Calculated properties

With mBJ, we obtain for a neutral B self-interstitial (B_i) in w-boron nitride (P63mc, #186) (simulation box of 48 atoms) a net spin moment of the cell of 1 μB and a largest spin moment on one atom of 0.410 μB.